Calculated properties

formula  case  functional  remark  overall barrier (largest rise from any state to a later one, desorption included) [eV]
hydroxylated α-Al2O3(0001), with 15.3 bridging OH per nm²  etch step *Al + *OH + HF(g) + HF(g) → *Al-F + HF(g) + H2O(g) (HF turning OH into H2O, with a second HF as the proton's relay), 1.37 nm² cell  HSE06-D3(BJ)//r2SCAN+rVV10  not checked against measurements; a barrierless path may exist; a better way to the gas may need less; a higher saddle may lie on the way; a lower path may exist; a surface atom is also pulled from its site; the saddle covers only a later part of the step  3.31
β-Si3N4(0001) with 6.0 NH2 and 6.0 NH per nm²  reaction N-H* + As(NMe2)3 → N-As(NMe2)2* + HNMe2 (first ligand exchange), 1.50 nm² cell  HSE06-D3(BJ)//r2SCAN+rVV10 with a ωB97M-V cluster correction  r2SCAN+rVV10 missed its lab check on barriers; includes a rearrangement after desorption  1.48